First-principles data

CrBaO4 (Cmcm, #63); DFT-r2SCAN; elastic constant (C44) 12.8 GPa; elastic constant (C55) 2.5 GPa; elastic constant (C66) 6.2 GPa
Nd2Cu(SO4)2(TeO3)2 (P-1); DFT-r2SCAN; elastic constant (C11) 114 GPa; elastic constant (C12) 23.0 GPa; elastic constant (C13) 40.1 GPa; elastic constant (C22) 96.5 GPa; elastic constant (C23) 37.7 GPa; elastic constant (C33) 80.7 GPa
AlGaRuNi (Pmmm, #47); DFT-r2SCAN; elastic constant (C11) 317 GPa; elastic constant (C12) 147 GPa; elastic constant (C13) 155 GPa; elastic constant (C22) 343 GPa; elastic constant (C23) 103 GPa; elastic constant (C33) 364 GPa
alpha-BiI; r²SCAN+rVV10; elastic constant (C46) 0.1 GPa
Al4Pd2SrBa (Amm2, #38); DFT-r2SCAN; elastic constant (C11) 108 GPa; elastic constant (C12) 46.3 GPa; elastic constant (C13) 32.2 GPa; elastic constant (C22) 130 GPa; elastic constant (C23) 27.5 GPa; elastic constant (C33) 71.3 GPa
RuGe4P4 (P1, #1); DFT-r2SCAN; elastic constant (C44) 82.4 GPa; elastic constant (C55) 108 GPa; elastic constant (C66) 98.2 GPa; elastic constant (C14) -6.4 GPa; elastic constant (C15) 5.7 GPa; elastic constant (C16) 8.9 GPa
BiSn2CoLa (P4/mmm, #123); r²SCAN+rVV10; elastic constant (C11) 156 GPa; elastic constant (C12) 41.8 GPa; elastic constant (C13) 47.1 GPa; elastic constant (C33) 98.5 GPa; elastic constant (C44) 29.3 GPa; elastic constant (C66) 40.8 GPa
Ni5PtAl6 (Cmmm); DFT-r2SCAN; elastic constant (C11) 316 GPa; elastic constant (C12) 67.5 GPa; elastic constant (C13) 159 GPa; elastic constant (C22) 318 GPa; elastic constant (C23) 158 GPa; elastic constant (C33) 225 GPa
Sc6Cu2O (P21/c); DFT-r2SCAN; elastic constant (C44) 61.8 GPa; elastic constant (C55) 47.5 GPa; elastic constant (C66) 39.2 GPa; elastic constant (C15) 1.5 GPa; elastic constant (C25) 1.0 GPa; elastic constant (C35) -2.1 GPa
TaCrBiO6 (Cmm2, #35); r²SCAN+U; elastic constant (C44) 60.8 GPa; elastic constant (C55) 99.7 GPa; elastic constant (C66) 35.1 GPa
GeIrS4 (C2/m, #12); r²SCAN+rVV10; elastic constant (C11) 49.9 GPa; elastic constant (C12) 26.2 GPa; elastic constant (C13) 16.5 GPa; elastic constant (C22) 127 GPa; elastic constant (C23) 63.5 GPa; elastic constant (C33) 187 GPa
GeSi15 (P-1); DFT-r2SCAN; elastic constant (C44) 56.4 GPa; elastic constant (C55) 76.8 GPa; elastic constant (C66) 74.5 GPa; elastic constant (C14) -4.9 GPa; elastic constant (C15) -8.4 GPa; elastic constant (C16) -10.6 GPa
Ca4CuAuN2 (Amm2); DFT-r2SCAN; elastic constant (C11) 135 GPa; elastic constant (C12) 30.5 GPa; elastic constant (C13) 40.4 GPa; elastic constant (C22) 114 GPa; elastic constant (C23) 31.5 GPa; elastic constant (C33) 92.5 GPa
CaNi2Sn (R-3m); DFT-r2SCAN; elastic constant (C11) 186 GPa; elastic constant (C12) 84.6 GPa; elastic constant (C13) 21.0 GPa; elastic constant (C33) 85.3 GPa; elastic constant (C44) 17.1 GPa; elastic constant (C14) -2.6 GPa
Nb2Ta3Ti2 (C2/m, #12); DFT-r2SCAN; elastic constant (C11) 234 GPa; elastic constant (C12) 137 GPa; elastic constant (C13) 128 GPa; elastic constant (C22) 229 GPa; elastic constant (C23) 130 GPa; elastic constant (C33) 246 GPa
C6H12MnN8O4 (P-1); r²SCAN+rVV10; elastic constant (C44) 13.6 GPa; elastic constant (C55) 6.7 GPa; elastic constant (C66) 9.2 GPa; elastic constant (C14) 3.1 GPa; elastic constant (C15) -0.9 GPa; elastic constant (C16) 3.9 GPa
SrCrP2O8 (C2/m, #12); r²SCAN+U; elastic constant (C46) -8.8 GPa
AlCuSr (C2/m, #12); DFT-r2SCAN; elastic constant (C44) 25.6 GPa; elastic constant (C55) 16.7 GPa; elastic constant (C66) 34.1 GPa; elastic constant (C15) 12.2 GPa; elastic constant (C25) 7.5 GPa; elastic constant (C35) -5.9 GPa
MnBa4P4 (P4_2/nmc, #137); r²SCAN+rVV10; elastic constant (C11) 58.2 GPa; elastic constant (C12) 40.8 GPa; elastic constant (C13) 26.7 GPa; elastic constant (C33) 76.6 GPa; elastic constant (C44) 16.0 GPa; elastic constant (C66) 26.9 GPa
YPt6Ga4 (P-6m2); DFT-r2SCAN; elastic constant (C11) 241 GPa; elastic constant (C12) 160 GPa; elastic constant (C13) 152 GPa; elastic constant (C33) 235 GPa; elastic constant (C44) 54.2 GPa
Co2La5B6 (R-3m, #166); DFT-r2SCAN; elastic constant (C11) 218 GPa; elastic constant (C12) 38.0 GPa; elastic constant (C13) 27.8 GPa; elastic constant (C33) 95.9 GPa; elastic constant (C44) 37.8 GPa; elastic constant (C14) 1.9 GPa
BaIrAs2 (Cmcm); DFT-r2SCAN; elastic constant (C11) 142 GPa; elastic constant (C12) 43.5 GPa; elastic constant (C13) 63.6 GPa; elastic constant (C22) 130 GPa; elastic constant (C23) 49.4 GPa; elastic constant (C33) 145 GPa
Zn3HfSc2 (P-3m1, #164); DFT-r2SCAN; elastic constant (C11) 187 GPa; elastic constant (C12) 60.4 GPa; elastic constant (C13) 38.8 GPa; elastic constant (C33) 207 GPa; elastic constant (C44) 44.2 GPa; elastic constant (C14) 26.2 GPa
La2Te (I4/mmm, #139); r²SCAN+rVV10; elastic constant (C11) 90.0 GPa; elastic constant (C12) 50.6 GPa; elastic constant (C13) 36.3 GPa; elastic constant (C33) 98.4 GPa; elastic constant (C44) 23.7 GPa; elastic constant (C66) 52.2 GPa
ScAgCaTe3 (C2/m, #12); r²SCAN+rVV10; elastic constant (C46) 0.6 GPa
AuPtMg3 (Fmmm, #69); DFT-r2SCAN (remark: elastically unstable); elastic constant (C11) 175 GPa; elastic constant (C12) 56.6 GPa; elastic constant (C13) 64.1 GPa; elastic constant (C22) 120 GPa; elastic constant (C23) 48.8 GPa; elastic constant (C33) 134 GPa
RbSb2 (C2/m); r²SCAN+rVV10; elastic constant (C44) 8.4 GPa; elastic constant (C55) 6.7 GPa; elastic constant (C66) 7.2 GPa; elastic constant (C15) 1.8 GPa; elastic constant (C25) 1.3 GPa; elastic constant (C35) -2.5 GPa
Ni3Co (Pmmn, #59); DFT-r2SCAN; elastic constant (C44) 74.3 GPa; elastic constant (C55) 74.8 GPa; elastic constant (C66) 63.0 GPa
AgAuF5 (C2/c); r²SCAN+rVV10; elastic constant (C44) 16.9 GPa; elastic constant (C55) 27.9 GPa; elastic constant (C66) 2.8 GPa; elastic constant (C15) 5.8 GPa; elastic constant (C25) 1.7 GPa; elastic constant (C35) 11.5 GPa
Sc2Pt2GaAl3 (Cm); DFT-r2SCAN; elastic constant (C44) 98.6 GPa; elastic constant (C55) 72.7 GPa; elastic constant (C66) 52.1 GPa; elastic constant (C15) -1.2 GPa; elastic constant (C25) 3.2 GPa; elastic constant (C35) 0.2 GPa
Al3CuHf3Ge2 (P-62m, #189); DFT-r2SCAN; elastic constant (C11) 218 GPa; elastic constant (C12) 102 GPa; elastic constant (C13) 88.9 GPa; elastic constant (C33) 225 GPa; elastic constant (C44) 98.9 GPa
Ga3Mn4V (P4/mmm, #123); DFT-r2SCAN; elastic constant (C11) 123 GPa; elastic constant (C12) 97.2 GPa; elastic constant (C13) 71.5 GPa; elastic constant (C33) 120 GPa; elastic constant (C44) 85.4 GPa; elastic constant (C66) 85.3 GPa